r2SCAN meta-GGA run on Cs2K3LiF6 (C2) finished: calculated E_g (direct) = 6.042 eV
r2SCAN meta-GGA run on Ba4AsCl5 (Immm) (remark: without LO-TO splitting) finished: top zone-centre optical mode = 186 cm⁻¹
r2SCAN meta-GGA run on BaBe2P2 (I4/mmm) finished: E_f = -0.86 eV per atom
DFT (PBEsol) run on YIn4P5 (I-4m2) finished: conduction-band effective mass = 0.09 m_e
DFT (PBEsol) run on MgSnSe3 (R-3) (remark: without LO-TO splitting) finished: top zone-centre optical mode = 252 cm⁻¹
HSE06 hybrid DFT run on GaAl3As2PSb (Pm), biaxially strained by -0.5% in the (001) plane finished: wavenumber of the lowest-lying optical phonon at the Brillouin zone centre (negative if imaginary) = 58.78 cm⁻¹
optB86b-vdW run on Hf2Nb2CN3 (P-3m1) finished: E_f = -1.36 eV per atom
DFT-LDA run on AlSi (P21/m) (remark: doubtful: it includes the strain energy of another functional's geometry) finished: E_f = 0.14 eV per atom
HSE06 hybrid DFT run on Ca2Ti2SnSiO10 (C2), +2.25% biaxial strain parallel to (010), zero out-of-plane strain finished: calculated VBM–CBM gap = 4.26 eV
B3PW91 run on Cs2KRbTe2 (P-4m2) (remark: doubtful: it includes the strain energy of another functional's geometry) finished: enthalpy of mixing ΔH_mix from the F-43m end members CsRbTe and CsKTe = 0.516 meV per atom
r2SCAN meta-GGA run on BaPdCuGa (R3m) (remark: doubtful: two programs disagree under PBEsol) finished: cell parameter along the c axis = 16.85 Å
DFT-LDA run on NaZr2BiTe2 (R-3m) finished: E_f = -0.77 eV per atom
RPA@r2SCAN run on W2IrCo (I4/mmm) finished: E_f = -0.08 eV per atom
DFT (PBEsol) run on InBiS2 (R3m) finished: bulk elastic modulus = 35 GPa
TM run on Ti2AgAl3 (R-3m) finished: density of states within about 0.2 eV of the Fermi energy = 0.793 states/eV per atom, near-E_F spin polarization = -18.10 %, maximum site-projected spin moment = 0.391 Bohr magnetons
SevenNet-l3i5 (machine-learned potential) run on Cr2PdNi3P3 (Amm2) finished: aggregate shear-wave velocity V_S = 2.611 km/s, Debye temperature from elastic wave velocities = 386.2 K
DFT (PBEsol) run on Sr2PtZnN (P4/mmm), same cell size and shape as Sr2NiZnN finished: resistivity ρ at 300 K = 21.0 micro-ohm cm
r2SCAN meta-GGA run on MgCdTe2 (I-42d) finished: wavenumber of the lowest-lying optical phonon at the Brillouin zone centre (negative if imaginary) = 43.00 cm⁻¹, directionally averaged lattice thermal conductivity κ_L at 300 K = 5.342 W/(m·K), 300 K lattice thermal conductivity (LTC) transverse to the c axis = 5.223 W/(m·K), κ_L along the c axis at 300 K = 5.582 W/(m·K), average κ_L at 300 K (isotopically pure) = 5.444 W/(m·K)
EAM (force field) run on MoAl5 (Amm2) finished: bulk elastic modulus = 77 GPa
optB86b-vdW run on Mo6RuCo (Pm-3), same cell size and shape as V6RuCo (remark: doubtful) finished: density of states within about 0.2 eV of the Fermi energy = 1.165 states/eV per atom
DFT-LDA run on Zr2TeS (Pmc21) finished: E_f = -1.28 eV per atom
HSE06 hybrid DFT run on Ti4RuPd (P4/mmm) finished: density of states within about 0.2 eV of the Fermi energy = 0.495 states/eV per atom, Hill-averaged shear modulus G_H = 84.10 GPa, E_VRH = 216.3 GPa, elastic tensor component C11 = 304.7 GPa, elastic tensor component C12 = 95.84 GPa, elastic tensor component C13 = 126.2 GPa
DFT (PBEsol) run on Ca3La3AlGa2Si3 (C2) (remark: without LO-TO splitting) finished: top zone-centre optical mode = 337 cm⁻¹
r2SCAN meta-GGA run on In2GaAlP4 (Pm), -1% uniaxial strain along [010] finished: total energy per atom referenced to zero strain = 0.809 meV per atom, uniaxial normal stress (compression negative) = -1.132 GPa